Computed values

BiCeCl2Se2 (space group P4mm) by LDA (VWN) -> average DOS within approximately ±0.2 eV of the Fermi level 1.566 states/eV per atom, spin polarisation in the vicinity of the Fermi level 89.18 %, maximum local spin moment 0.820 μ_B
Ag2Ga (space group P-62m), +0.5% isotropic strain within the (0001) plane by DFT-PBEsol (remark: doubtful) -> average DOS within approximately ±0.2 eV of the Fermi level 0.299 states/eV per atom
diamond cubic tin by revPBE (remark: doubtful) -> average DOS within approximately ±0.2 eV of the Fermi level 0.085 states/eV per atom
B1 silver fluoride, +0.5% isotropic strain within the (110) plane by DFT-r2SCAN (remark: doubtful) -> average DOS within approximately ±0.2 eV of the Fermi level 0.094 states/eV per atom
HfTi4N5 (space group Immm) by RPBE -> average DOS within approximately ±0.2 eV of the Fermi level 0.416 states/eV per atom
Bi3In5 (space group R3m) by PBE+D3(BJ) -> average DOS within approximately ±0.2 eV of the Fermi level 0.494 states/eV per atom
rocksalt lanthanum arsenide by DFT-PBE (remark: doubtful) -> average DOS within approximately ±0.2 eV of the Fermi level 0.091 states/eV per atom
Hf2N4TiZr (space group C2/m), sheared by +1.5% between the [001] and [010] axes by DFT (LDA) -> average DOS within approximately ±0.2 eV of the Fermi level 0.362 states/eV per atom
Ti2W3 (space group Fmmm) by DFT-PBEsol -> average DOS within approximately ±0.2 eV of the Fermi level 1.134 states/eV per atom
MoS2Se2Ti (space group P3m1), in the WMoS2Se2 lattice by vdW-DF-cx -> average DOS within approximately ±0.2 eV of the Fermi level 0.260 states/eV per atom
CaSb2Zn2 (space group P-3m1), +1.5% isotropic strain within the (0001) plane by DFT (LDA) -> average DOS within approximately ±0.2 eV of the Fermi level 0.074 states/eV per atom, E(ε) − E(0) 3.620 meV/atom, avg. in-plane stress (+ = tension) 1.690 GPa
CNZr2 (space group R-3m), +1.5% isotropic strain within the (0001) plane by DFT-PBEsol -> average DOS within approximately ±0.2 eV of the Fermi level 0.256 states/eV per atom, mean magnitude of the group velocity on the Fermi surface 8.026 10⁵ m/s, E(ε) − E(0) 8.528 meV/atom, avg. in-plane stress (+ = tension) 7.358 GPa
Bi2Ni3Sn2 (space group Cm), at 9 GPa by DFT-PBEsol -> average DOS within approximately ±0.2 eV of the Fermi level 0.392 states/eV per atom
CaP4Pd4Zr (space group C2/m) by DFT-PBEsol -> average DOS within approximately ±0.2 eV of the Fermi level 0.342 states/eV per atom
ORuS (space group Cmmm) by MS2 -> average DOS within approximately ±0.2 eV of the Fermi level 0.479 states/eV per atom
CdCoO2 (space group R-3m), in the CoNiO2 lattice by RPBE -> average DOS within approximately ±0.2 eV of the Fermi level 0.881 states/eV per atom, mean magnitude of the group velocity on the Fermi surface 0.935 10⁵ m/s, spin polarisation in the vicinity of the Fermi level -96.06 %, maximum local spin moment 2.553 μ_B
MoPdSe6Ti, sheet, in-plane strain: +1.2%, biaxial by DFT-PBE -> average DOS within approximately ±0.2 eV of the Fermi level 0.246 states/eV per atom, E(ε) − E(0) 2.419 meV/atom, mean in-plane 2D stress (positive = tensile) 0.925 N/m
C5NbSi4 (space group P3m1) by DFT-r2SCAN -> average DOS within approximately ±0.2 eV of the Fermi level 0.310 states/eV per atom
zincblende GeSn, biaxially strained by +3% in the (001) plane, cell otherwise fixed by DFT-PBEsol -> average DOS within approximately ±0.2 eV of the Fermi level 0.073 states/eV per atom, E(ε) − E(0) 16.86 meV/atom, avg. in-plane stress (+ = tension) 3.069 GPa
orthorhombic palladium monogermanide, -2.25% [001] uniaxial strain, lateral dimensions fixed by r²SCAN+rVV10 (remark: doubtful: the k-mesh, or the interpolation on it, may be too coarse) -> average DOS within approximately ±0.2 eV of the Fermi level 0.225 states/eV per atom
C2HfTa (space group P4/mmm) by revPBE -> average DOS within approximately ±0.2 eV of the Fermi level 0.273 states/eV per atom, mean magnitude of the group velocity on the Fermi surface 7.952 10⁵ m/s
CN2TaW2 (space group Amm2) by DFT (LDA) -> average DOS within approximately ±0.2 eV of the Fermi level 0.330 states/eV per atom
Fe2Co2N (space group P4/mmm), at 2.5 GPa by vdW-DF-C09 -> average DOS within approximately ±0.2 eV of the Fermi level 0.936 states/eV per atom, spin polarisation in the vicinity of the Fermi level -36.32 %, maximum local spin moment 2.284 μ_B
Ag (space group Im-3m) by DFT-PBEsol -> average DOS within approximately ±0.2 eV of the Fermi level 0.279 states/eV per atom, mean magnitude of the group velocity on the Fermi surface 13.77 10⁵ m/s, stiffness matrix element C11 108.7 GPa, stiffness matrix element C12 119.4 GPa, stiffness matrix element C44 69.06 GPa
As2AuBa2Pt (space group P-6m2), -1.5% isotropic strain within the (11-20) plane by DFT-PBEsol -> average DOS within approximately ±0.2 eV of the Fermi level 0.384 states/eV per atom
Al2CuRu (space group Cmme), +2.4% axial strain in the [100] direction by vdW-DF-C09 -> average DOS within approximately ±0.2 eV of the Fermi level 0.519 states/eV per atom, E(ε) − E(0) 7.351 meV/atom, uniaxial stress (tension positive) 6.737 GPa
CoIr2Si6 (space group I4/mmm) by DFT-PBE -> average DOS within approximately ±0.2 eV of the Fermi level 0.357 states/eV per atom, Voigt–Reuss–Hill shear modulus 37.48 GPa, E_Hill 104.9 GPa, stiffness matrix element C11 218.7 GPa, stiffness matrix element C12 126.8 GPa, stiffness matrix element C13 164.8 GPa
C2TaW (space group P-3m1) by PBE+SOC -> average DOS within approximately ±0.2 eV of the Fermi level 0.482 states/eV per atom, mean magnitude of the group velocity on the Fermi surface 4.294 10⁵ m/s
Ru6TaW (space group P4/mmm) by DFT-PBEsol -> average DOS within approximately ±0.2 eV of the Fermi level 1.014 states/eV per atom
LiO2Ti (space group P4/mmm) by LAK -> average DOS within approximately ±0.2 eV of the Fermi level 0.294 states/eV per atom, mean magnitude of the group velocity on the Fermi surface 5.108 10⁵ m/s
LaCu2In (space group Fm-3m), -3% uniaxial strain along [111] by DFT-PBEsol -> average DOS within approximately ±0.2 eV of the Fermi level 0.391 states/eV per atom, mean magnitude of the group velocity on the Fermi surface 5.152 10⁵ m/s, E(ε) − E(0) 4.512 meV/atom, uniaxial stress (tension positive) -2.655 GPa
C3Si3Sn2Ti2 (space group R3m) by DFT (LDA) -> average DOS within approximately ±0.2 eV of the Fermi level 0.562 states/eV per atom, maximum local spin moment 0.000 μ_B